Simulation summary

Task: estimate the GGA-PBEsol result for P on Ge's site next to interstitial F in diamond-cubic Ge in Fd-3m (at the measured lattice, charge 0, C3v symmetry, local vibrational mode: the 2nd highest of 2, shared by the defect's F and P) (remark: the cell may be too small).
Answer: harmonic wavenumber (64-site cell, one k-point) 299 cm-1

Task: estimate the HSE result for the vacancy-carbon pair (v(O)–C(O)) in monoclinic zirconia (charge +1, spin 1/2, on the O site with 4 Zr at a mean 2.21 Å and the O site with 3 Zr at a mean 2.09 Å, about C1 symmetry, nucleus: O with 3 Zr at 2.03 to 2.19 Å, 3.05 Å from the atom with the most spin) (remark: this charge is never the stable one).
Answer: isotropic ¹⁷O hyperfine coupling a -4.61 MHz, axial ¹⁷O hyperfine coupling b (A∥ = a + 2b) -3.80 MHz, quadrupole coupling eQVzz/h of ¹⁷O 0.77 MHz, field-gradient asymmetry η 0.48, net spin on the atom (in its Voronoi cell) 0.022 electrons and net s spin on the atom (in its PAW sphere) 0.001 electrons

Q: What does r2SCAN+rVV10 give for the band of the N-H stretch of weakly hydrogen-bonded NH bonded to two Si (mixed with the antisymmetric N-H stretch of NH2 bonded to Hf and Si; one mode per cell) at the reacting site after the step N-H* + Hf(NEtMe)4 → N-Hf(NEtMe)3* + HNEtMe on β-phase Si3N4 (0001) surface with areal densities of 6.0 NH2/nm² and 6.0 NH/nm² (simulation cell of 1.5 nm²) (remark: such values missed their lab check in r2SCAN+rVV10; the product may have lower forms)?
A: The harmonic wavenumber is 3519 cm-1 and the harmonic wavenumber with D in place of H is 2573 cm-1.

Q: What does ωB97M-V//ωB97X-D3(BJ) give for a reaction intermediate of InCl3 + AlH(CH3)2 → InHCl2 + Al(CH3)2Cl (ligand exchange, gas phase) (singlet, both breaking and forming bonds present) (remark: not checked against measurements)?
A: The enthalpy at 298 K relative to the separated reactants is -148.3 kJ/mol.

Task: estimate the ωB97M-V//ωB97X-D3(BJ) result for the gas-phase dissociation HfCl2(NEt2) → HfCl2 + NEt2 (remark: not checked against measurements).
Answer: bond dissociation energy at 0 K 3.92 eV

Task: estimate the LAK + Boltzmann transport with a constant mean free path result for Ta3Ca2Na2O10 in I4/mmm, #139 (cell and coordinates from the r²SCAN meta-GGA) (remark: not checked against measurements).
Answer: transverse orbital magnetoresistance Δρ/ρ (averaged over three axes, with field times mean free path at 100 T nm) 1.0 %, transverse orbital magnetoresistance Δρ/ρ (averaged over three axes, with field times mean free path at 1000 T nm) 64 %, longitudinal orbital magnetoresistance Δρ/ρ (averaged over three axes, with field times mean free path at 100 T nm) 0.39 % and longitudinal orbital magnetoresistance Δρ/ρ (averaged over three axes, with field times mean free path at 1000 T nm) 5.1 %

Q: What does r2SCAN+rVV10 give for a surface O atom (bonded to H and Zn, and to Zn of the adsorbate; 0.6 Å above the adsorbate-free surface's top heavy atom) beside the adsorbed product of the step O-H* + ZnEt2 → O-ZnEt* + C2H6 on hydroxylated (0001) surface of wurtzite ZnO with 5.6 bridging OH groups per nm² (surface coverage 0.92 nm⁻²) (remark: the slab has an unscreened polarization field; the product may have lower forms)?
A: The bond length O-H is 0.96 Å, the bond length O-Zn is 1.98 Å and the bond length O-Zn (to the adsorbate) is 2.02 Å.

Q: What does LDA give for rutile TiO2 with 2 La for Ti and 1 O vacancy in 8 formula units (lowest arrangement found, (110) film at 0% biaxial strain, space group P1, the ideal rutile cell's axes a ≤ b, single domain at 0 K and fixed strain) (remark: the same calculation in r2SCAN+rVV10 missed its lab check; the rutile cell is partly reconstructed; for one orientation of the dopants; undoped rutile TiO2 comes out much too soft)?
A: The mean static permittivity is 22.9, the static permittivity normal to the film is 13.4, the static permittivity along a is 21.5, the static permittivity along b is 22.2 and the static permittivity along c is 24.9.

Q: What does optB88-vdW//rev-vdW-DF2 give for the reaction Ir(C2H4)2(acac)(g) → Ir(s) + 17/4 C(s) + CO2(g) + 15/4 CH4(g) (acac: acetylacetonate) (remark: this method missed its lab check, putting depositions too far uphill)?
A: The electronic reaction energy is -4.28 eV, the reaction free energy with each gas at 1 bar (200 °C) is -6.75 eV, the reaction free energy with each gas at 1 bar (300 °C) is -7.21 eV and the reaction free energy with each gas at 1 bar (400 °C) is -7.66 eV.

Q: What does scalar-relativistic Hartree-Fock give for a two-atom system of uncharged Li and Rh in free space (head-on approach along the lowest potential curve found, at the stated c.m. energy) (remark: not checked against measurements)?
A: The distance of closest approach (at 1000 eV) is 0.3217 Å and the distance of closest approach (at 3000 eV) is 0.1882 Å.

Q: What does harmonic transition-state theory on optB88-vdW//rev-vdW-DF2 give for CH3CHCH2* → CH3CCH2* + H* on the N-terminated ε-TaN(10-11) surface (remark: the same calculation in rev-vdW-DF2 missed its lab check on barriers)?
A: The log10 of the forward rate constant in s⁻¹ (200 °C) is 6.2, the log10 of the forward rate constant in s⁻¹ (300 °C) is 7.5, the log10 of the forward rate constant in s⁻¹ (400 °C) is 8.4, the log10 of the backward rate constant in s⁻¹ (300 °C, per site at unit coverages) is 1.8 and the log10 of the reaction probability per collision from the gas (300 °C) is 0.0.

Task: estimate the HSE06 on r2SCAN geometries result for an O atom (neighbours Zn at 1.93 Å (which has 4 O), Zn at 1.98 Å (3 O), In at 2.18 Å (5 O), In at 2.44 Å (5 O); 2.83 Å from the defect) at an O vacancy holding two H (charge 0; as two H on metals; the missing O was bonded to 2 In and 1 Zn; nearest metals Zn at 1.9 Å, In at 2.0 Å, In at 2.1 Å, In at 3.1 Å and In at 3.4 Å) in amorphous indium-zinc oxide (1:1 In:Zn) (remark: such values missed their lab check; a learned potential made the glass; includes a lasting rearrangement of the glass).
Answer: quadrupole coupling C_Q of ¹⁷O 2.13 MHz and field-gradient asymmetry η 0.79

Q: What does PBEsol ΔSCF on r2SCAN+rVV10 geometries give for an O atom (bonded to C and Si, and to Mo of the surface) of intact adsorbed SiMe3(OMe) on bare Mo(110) (coverage 0.89 per nm²) (remark: its lab check passed, but had no case like this)?
A: The core-level O 1s binding energy (from the Fermi level, calibrated to one measured line) is 533.06 eV.

Q: What does r2SCAN on HSE06 geometries give for the vacancy-magnesium pair (v(O)–Mg(Si)) in low quartz (silica) (charge -1, spin 1/2, about C1 symmetry, nucleus: Mg with 3 O at 1.82 to 1.85 Å, part of the defect, 3.22 Å from the atom with the most spin) (remark: the isotropic part lacks core polarization)?
A: The isotropic ²⁵Mg hyperfine coupling a is -2.62 MHz and the axial ²⁵Mg hyperfine coupling b (A∥ = a + 2b) is -0.80 MHz.

Task: estimate the HSE result for Co2CaSi2 in I4/mmm, #139 (remark: not checked against measurements; this method has a lower state, which isn't used).
Answer: ballistic conductance per area (across the (001) plane) 0.552 ×10¹⁵ S/m², ballistic conductance per area (across the (100) plane) 0.408 ×10¹⁵ S/m², ballistic conductance per area (across the (110) plane) 0.400 ×10¹⁵ S/m², ballistic conductance per area (across the (101) plane) 0.440 ×10¹⁵ S/m², ballistic conductance per area (across the (111) plane) 0.411 ×10¹⁵ S/m² and ballistic conductance per area (mean over all planes) 0.456 ×10¹⁵ S/m²

Q: What does r2SCAN-D4//ωB97X-D3(BJ) give for the gas-phase ion-pair formation e⁻ + Ta(vinyl)Cl4 → Ta(vinyl)Cl3⁺ + Cl⁻ + e⁻ (remark: not checked against measurements)?
A: The thermochemical threshold energy at 0 K is 6.98 eV.

Q: What does rev-vdW-DF2 give for I on Se's site in free-standing monolayer InSe (remark: depends on the cell's size; its spin or shape changed in this method; a lower bound, as the guest's own compounds aren't counted; not checked against measurements)?
A: The formation energy when neutral (In-rich, with I from solid I) is 0.17 eV and the formation energy when neutral (Se-rich, with I from solid I) is 1.06 eV.

Q: What does LAK on r2SCAN geometries give for an O atom (bonded to 4 In; 3.51 Å from the defect) at an O vacancy (charge 0; the missing O was bonded to 2 In and 1 Ga; nearest metals In at 1.7 Å, In at 1.7 Å, Ga at 2.6 Å, Ga at 3.1 Å and Ga at 3.3 Å) in amorphous indium-gallium oxide (2:1 In:Ga) (remark: such values missed their lab check; a learned potential made the glass; it may ionize in a larger cell)?
A: The quadrupole coupling C_Q of ¹⁷O is -2.12 MHz.

Task: estimate the r²SCAN result for Al-substituting Cl at the [001] symmetric tilt Σ5 (310) grain boundary in CsCl-type NiAl (solute coverage of one atom per 0.78 nm²) (remark: not checked against measurements; a lower, rearranged form isn't counted; the host has moments that may be an artifact).
Answer: Rice-Wang change in the work of separation per solute atom (negative if embrittling) (solute left where the cleavage finds it) -3.00 eV, change in the work of separation per area (solute left where the cleavage finds it) -0.62 J/m² and free-surface segregation energy from a substitutional site in bulk NiAl (negative if bound) (solute left where the cleavage finds it) -5.09 eV

Task: estimate the PBE0-D3(BJ)//ωB97X-D3(BJ) result for the gas-phase ion-pair formation e⁻ + B(allyl)Cl2 → BCl2⁻ + allyl⁺ + e⁻ (remark: not checked against measurements).
Answer: thermochemical threshold energy at 0 K 10.66 eV

Q: What does LAK on r2SCAN geometries give for an O atom (bonded to 3 In and 1 Ga at 2.01 to 2.20 Å) in amorphous indium gallium zinc oxide with an atomic ratio of In:Ga:Zn = 10:1:1 (non-defective cell, melt-quench realization 3) (remark: such values missed their lab check; a learned potential made the glass)?
A: The quadrupole coupling C_Q of ¹⁷O is -1.77 MHz.

Q: What does r2SCAN+rVV10 give for the band of the bend of OH bonded to two Al (mixed with the bend of CH bonded to two C and Hf; the 2nd highest in wavenumber of 4 such; 2 modes per cell) at the reacting site after the step O-H* + Hf(MeCp)2Me(OMe) → O-Hf(MeCp)2(OMe)* + CH4 on (0001)-oriented α-Al2O3 with a hydroxylated surface (15.3 bridging OH sites/nm²) (simulation cell of 1.4 nm²) (remark: such values missed their lab check in r2SCAN+rVV10; the product may have lower forms)?
A: The harmonic wavenumber (intensity-weighted mean) is 896 cm-1.

Q: What does r2SCAN+rVV10 give for the reaction H(g) → H(surface) on initially bare CoSi2(111), ending in a Si-Co-Si trilayer, after adsorbing 3.6 H per nm² (cell area 1.10 nm²) (remark: not checked against measurements)?
A: The mean reaction energy (from zero up to this coverage) is -2.99 eV.

Q: What does PBEsol ΔSCF on r2SCAN+rVV10 geometries give for a C atom (bonded to 3 H and B, and to Rh of the surface; one of 3 alike) of intact adsorbed BMe3 on bare Rh(111) (coverage 1.01 per nm²) (remark: its lab check passed, but had no case like this)?
A: The core-level C 1s binding energy (from the Fermi level, calibrated to one measured line) is 283.60 eV.

Q: What does HSE give for a substitutional manganese impurity at the silicon site in 4H-silicon carbide (4H polytype, charge +1, spin 1, on the hexagonal site of Si, about C3v symmetry, nucleus: Mn with 4 C at 1.91 to 1.92 Å, part of the defect and with the most spin) (remark: may be spin-contaminated)?
A: The net spin on the atom (in its Voronoi cell) is 2.759 electrons, the net s spin on the atom (in its PAW sphere) is 0.023 electrons, the net p spin on the atom (in its PAW sphere) is -0.040 electrons and the net d spin on the atom (in its PAW sphere) is 2.710 electrons.

Q: What does RPBE on rescaled r2SCAN geometries give for a free-standing 3.01 nm thick (111) film of RuAl in Pm-3m (35 atomic layers, both faces Al-terminated, 300 K, current along [1-21]) (remark: not checked against measurements)?
A: The ballistic conductance per width is 33.6 G₀/nm, the ballistic conductance per cross-sectional area is 0.854 ×10¹⁵ S/m², the ratio to the bulk's ballistic conductance per area is 0.641 and the ratio to the bulk's conductivity (at the same constant relaxation time) is 0.418.

Q: What does harmonic transition-state theory on rev-vdW-DF2 give for the reaction Ir(cod)* → Ir* + cod* on Si-terminated IrSi(011) (axes b < a < c) (cod: 1,5-cyclooctadiene) (remark: this method missed its lab check on barriers; only an estimate, as no saddle converged)?
A: The log10 of the forward rate constant in s⁻¹ (200 °C) is -13.3, the log10 of the forward rate constant in s⁻¹ (300 °C) is -8.4, the log10 of the forward rate constant in s⁻¹ (400 °C) is -5.0 and the log10 of the backward rate constant in s⁻¹ (300 °C, per site at unit coverages) is 4.9.

Task: estimate the HSE result for an O atom (bonded to 1 H at 0.98 Å and 1 Si at 1.60 Å with an angle of 122°; 3.2 Å from the defect's centre; 3.9 Å into the amorphous SiO2 from the interface) at a Si dangling bond (backed by three O) with added NH2 (charge 0; 2.7 Å into the amorphous SiO2 from the interface) in a stack of SiO2/Si(001) (remark: one small model of the interface).
Answer: intrinsic-atomic-orbital (IAO) charge of O (ground state) -0.86 e

Q: What does HSE give for a Ga dangling bond (backed by three N) near the interface of Si3N4 on the polar faces of GaN (0.6 Å into the GaN from interface 1, the Ga face, (0001), of GaN against Si3N4, total charge +1, reaction: Ga-H + H on an anion → bare Ga + H2) (remark: one path at one site in one model; not checked against measurements)?
A: The energy of the initial state relative to the neutral dangling bond alone, H2 in the gas and a hole at the valence edge of GaN is -1.63 eV, the energy of the transition state relative to the neutral dangling bond alone, H2 in the gas and a hole at the valence edge of GaN is -1.27 eV and the energy of the final state relative to the neutral dangling bond alone, H2 in the gas and a hole at the valence edge of GaN is -2.23 eV.

Task: estimate the r2SCAN-D4//ωB97X-D3(BJ) result for the gas-phase dissociative ionization e⁻ + SiCl2(NCMe) → SiCl2⁺ + MeCN + 2 e⁻ (NCMe: acetonitrile) (remark: not checked against measurements).
Answer: thermochemical threshold energy at 0 K 9.83 eV

Q: What does scalar-relativistic LDA give for a two-atom system of uncharged Cr and Fe in free space (head-on approach along the lowest potential curve found, at the stated c.m. energy) (remark: not checked against measurements)?
A: The distance of closest approach (at 1000 eV) is 0.509 Å and the distance of closest approach (at 3000 eV) is 0.3494 Å.

Q: What does ωB97M-V/SMD//B3LYP-D4 give for the reaction H2O2 + Hf(NH2)3(NHHf(NH2)3) → Hf(NH2)4 + Hf(NH2)3(OOH) in aqueous solution (in pure water, 1 M undissociated molecules, continuum solvation only) (remark: checked against only a few measurements)?
A: The Gibbs energy of reaction at 25 °C is -63.6 kJ/mol and the electronic energy of reaction is -60.2 kJ/mol.